First-principles data

Q: What does PET-OMat-S (machine-learned potential) give for tetragonal PbPt2Pu2 (P4/mbm)?
A: The lowest optical phonon at the zone centre (negative if imaginary) is 49.19 cm⁻¹.

Q: What does r2SCAN+SOC give for monoclinic WLa4As2Te (P2/m)?
A: The calculated band gap is 0.00 eV.

Q: What does DFT (r2SCAN) give for orthorhombic Zn2Pb2S3Te (Amm2)?
A: The energy of formation is -0.53 eV per atom.

Task: estimate the SCAN result for Al2Ti2O7 (C2/m) (remark: doubtful: it includes the strain energy of another functional's geometry).
Answer: energy of formation -3.26 eV per atom

Q: What does r2SCAN+rVV10 give for As2Ge3S3Te3 (R3m)?
A: The volume is 23.8 Å³ per atom.

Q: What does hybrid DFT (HSE06) give for rhombohedral Al4NiRh2 (R-3m) (remark: without LO-TO splitting)?
A: The top optical phonon is 363 cm⁻¹.

Task: estimate the MS-PBEl result for hexagonal CoZr2As2 (P6_3/mmc).
Answer: volume 17.3 Å³ per atom

Task: estimate the DFT (r2SCAN) result for tetragonal MnNaAsO4 (I-4) (remark: doubtful).
Answer: hole mass (harmonic mean over directions) 5.438 m_e

Q: What does DFT (PBEsol) give for orthorhombic AuBa2N (Cmcm)?
A: The calculated band gap is 0.00 eV.

Task: estimate the DFT (LDA) result for Br (Cmce) (at 4 GPa) (remark: doubtful).
Answer: hole mass (harmonic mean over directions) 0.212 m_e

Q: What does GFN1-xTB (tight binding) give for SiGeC2 (P3m1)?
A: The calculated band gap is 2.68 eV.

Task: estimate the HISS result for orthorhombic In2Co (Fddd) (+1.5% strain applied along the [001] axis).
Answer: density of states within about 0.4 eV of the Fermi level 0.375 states/eV per atom, energy relative to the unstrained cell 2.001 meV/atom and uniaxial stress, positive in tension 2.453 GPa

Task: estimate the DFT (LDA) result for Co2TaAl (P4/mmm) (remark: doubtful: it includes the strain energy of another functional's geometry).
Answer: energy of formation -0.45 eV per atom

Task: estimate the HSEsol result for hexagonal iron carbodiimide (P-6m2).
Answer: calculated band gap 0.00 eV

Q: What does SevenNet-0 (machine-learned potential) give for Ba2CaRuSe6 (I4/m) (+1.2% biaxial strain in the (001) plane)?
A: The energy relative to the unstrained cell is 2.442 meV/atom and the mean in-plane stress, positive in tension is 1.125 GPa.

Q: What does r2SCAN+D3(BJ) give for monoclinic Ti2SiMoC4 (C2/m)?
A: The energy of formation is -0.35 eV per atom.